formula & system & functional & result \\
\hline
first intermediate in the aqueous cleavage of the B-N bond of B(OH)2-NHSiH3 (a cluster model of SiBN) by F⁻ & 3 further explicit waters, etchant at 1 mol/L, associative path; at this point: adduct & B3LYP-D4/C-PCM & B–N(leaving group) distance 1.524 angstrom; d(B–F) of the new bond 1.473 angstrom; angle between the newly formed bond and the leaving-group bond 112 ° \\
gas-phase reaction BCl3 + HN(CH3)2 → BCl2N(CH3)2 + HCl & - & ωB97X-D3(BJ) & interatomic distance R(B-N) of the newly created bond in the first product 1.39 angstrom; Mayer bond order of the new B-N bond in the first product 1.48; q_B (Hirshfeld, product 1) 0.16 e; interatomic distance R(H-Cl) of the newly created bond in the second product 1.28 angstrom; Mayer bond index for the H-Cl bond formed in the second product 0.99 \\
third transition state in the aqueous cleavage of the B-N bond of B(NH2)(OH)-NHB(NH2)2 (a cluster model of boron nitride) by HF2⁻ & 3 further explicit waters, etchant at 1 mol/L, associative path; at this point: H transfer & B3LYP-D4/C-PCM & B–N(leaving group) distance 1.626 angstrom; magnitude of the imaginary frequency ν‡ 639 cm-1 \\
TS2 for B–N cleavage in B(OH)2-NHSiH3 (SiBN cluster model) by HF + H3O⁺ in water & 3 further explicit waters, etchant at 1 mol/L, its parts already together, associative path; at this point: B-N breaks & B3LYP-D4/C-PCM & B–N(leaving group) distance 2.401 angstrom; magnitude of the imaginary frequency ν‡ 112 cm-1 \\
the fourth transition state in the aqueous cleavage of the B-N bond of B(NH2)(OH)-NHB(NH2)2 (a cluster model of boron nitride) by acid hydrolysis with H3O⁺ & 3 further explicit waters, etchant at 1 mol/L, associative path; at this point: B-N breaks & B3LYP-D4/C-PCM & B–N(leaving group) distance 2.312 angstrom; magnitude of the imaginary frequency ν‡ 163 cm-1 \\
the third transition state in the aqueous cleavage of the B-N bond of B(OH)2-NHSiH3 (a cluster model of SiBN) by water & 3 further explicit waters, in pure water, associative path; at this point: B-N breaks & B3LYP-D4/C-PCM & B–N(leaving group) distance 2.120 angstrom; magnitude of the imaginary frequency ν‡ 255 cm-1 \\
gaseous B(NMe2)⁺ & doublet, cation of: (dimethylamido)boron & ωB97X-D3(BJ) & internuclear separation R(B–N) 1.311 angstrom \\
second transition state in the aqueous cleavage of the B-N bond of B(OH)2-NHB(NH2)2 (a cluster model of boron nitride) by acid hydrolysis with H3O⁺ & 3 further explicit waters, etchant at 1 mol/L, associative path; at this point: H transfer & B3LYP-D4/C-PCM & B–N(leaving group) distance 1.625 angstrom; magnitude of the imaginary frequency ν‡ 304 cm-1 \\
first transition state in the aqueous cleavage of the B-N bond of B(OH)2-NHB(NH2)2 (a cluster model of boron nitride) by HF & 3 further explicit waters, etchant at 1 mol/L, associative path; at this point: B-F forms & B3LYP-D4/C-PCM & B–N(leaving group) distance 1.534 angstrom; magnitude of the imaginary frequency ν‡ 47 cm-1; B···F distance for the bond being formed 2.479 angstrom; angle θ between the incipient bond and the bond to the leaving group (LG) 84 ° \\
TS3 (aqueous B–N cleavage by OH⁻, B(OH)2-NHSiH3 cluster model of SiBN) & 3 further explicit waters, etchant at 1 mol/L, associative path; at this point: B-N breaks & B3LYP-D4/C-PCM & B–N(leaving group) distance 2.056 angstrom; magnitude of the imaginary frequency ν‡ 257 cm-1 \\
aqueous-phase B(NH2)(OH)-NHB(NH2)2 & before any attack on the bond shown by the dash & B3LYP-D4/C-PCM & B–N(leaving group) distance 1.435 angstrom \\
first intermediate in the aqueous cleavage of the B-N bond of B(OH)2-NHBH2 (a cluster model of boron nitride) by water (helped by H3PO4) & 3 further explicit waters, etchant at 1 mol/L, associative path; at this point: adduct & B3LYP-D4/C-PCM & B–N(leaving group) distance 1.503 angstrom \\